Simulation summary

| Compound | System | Method | Remark | Result |
|---|---|---|---|---|
| La-for-Hf substitution in a monoclinic HfO2(010) stack with TiN(001) electrodes on both sides and 3.7 extra O per nm² | in the m-HfO2 dielectric, 10.8 Å from the terminating plane of the electrode at interface 2, first shell of 7 O, density per area 9.4×10¹³ cm⁻² | DFT-HSE06 | one site in one model | charge state at the electrode's Fermi level -1 e; number of Bader electrons that the electrode gains from the defect -0.41; length of the La atom's shortest bond, to O 2.24 Å; Bader charge of the La atom 2.18 e |
| amorphous phase of In-Ga-Zn-O with 3:1:2 cation stoichiometry | O atom (bonded to 2 In, 1 Ga and 1 Zn; to 1 In, 1 Ga and 1 Zn without the defect; 2.54 Å from the defect) at an O vacancy holding one H (charge +1; as H on metal; the missing O was bonded to 2 In, 1 Ga and 1 Zn; nearest metals Zn at 1.8 Å, In at 2.0 Å, In at 2.1 Å, Ga at 2.8 Å and Ga at 3.5 Å) | DFT-r2SCAN | such values missed their lab check; a learned potential made the glass | quadrupole coupling C_Q of ¹⁷O 3.94 MHz; field-gradient asymmetry η 0.51 |
| amorphous SiO2 with 4.1 OH per nm² | inhibitor layer of butanethiol (bound by BuSH + OH* → C4H9S* + H2O), 1.45 nm² cell | optB88-vdW//r2SCAN+rVV10 | r2SCAN+rVV10 missed its lab check on layers' densities and losses; one patch of a glass that a learned potential made; the full layer is unfavourable at 200 °C and 100 Pa; the slab has a lower form; this layer may not form | saturation coverage (until sites run out or further molecules gain over 0.5 eV less than the first) 3.4 molecules per nm² |
| aqueous [Zn(CH3O3S)(H2O)5]⁺ | octahedral, singlet, ligand bound by 1 sulfuryl O; ligand, in any protonation state: methanesulfonate | B3LYP-D4/C-PCM with 12 explicit outer waters | - | mean bond length from Zn to the ligand's sulfuryl O 2.167 Å; mean bond length from Zn to water 2.131 Å; number of hydrogen bonds donated to the outer waters 8; number of hydrogen bonds accepted from the outer waters 6 |